Calculated properties

compound	symmetry	system	method	result
ordered Ge$_{0.9}$Si$_{0.1}$	I$\bar{4}$m2, no. 119	-	PBEsol	c$_{33}$ 119.9 GPa; c$_{44}$ 62.00 GPa
ordered Hf$_{0.5}$Zr$_{0.5}$S$_{2}$	P$\bar{1}$, no. 2	-	HSE06	calculated bandgap energy 1.58 eV
ReMoW$_{2}$S$_{8}$	P3m1, no. 156	biaxially strained by -0.8% in the (0001) plane	PBE+D3(BJ)	mean atomic volume 17.0 Å3/atom
ordered Hf$_{0.5}$Zr$_{0.25}$Ti$_{0.25}$O$_{2}$	P$\bar{4}$m2, no. 115	biaxially strained by +2.4% in the (001) plane	PET-OMAD-S (machine-learned potential)	mean atomic volume 13.5 Å3/atom
GaBNSb	Pmn2$_{1}$, no. 31	-	WC	electronic DOS in a window of about ±0.2 eV centered on the Fermi energy 0.094 states/eV per atom
InMnCaF$_{7}$	C2/c, no. 15	-	r2SCAN	maximum local spin moment 4.610 Bohr magnetons
ordered Ga$_{1.5}$Al$_{0.5}$O$_{3}$	Cm, no. 8	-	PBE	unit-cell parameter a 12.38 Å; unit cell dimension b 3.056 Å; c-axis length 5.825 Å; mass density 5.147 g/cm³; average nearest-neighbor distance ⟨d$_{NN}$⟩ 1.853 Å; β (conventional cell) 103.5 deg
MgPbSSe	R3m	-1.6% biaxial strain in the (11-20) plane	PBE	unit-cell parameter a 4.002 Å; c-axis length 19.97 Å; mass density 6.070 g/cm³; average nearest-neighbor distance ⟨d$_{NN}$⟩ 2.742 Å; minimum distance from Se to its nearest neighbors 2.748 Å; longest Se bond length in the first coordination shell 3.026 Å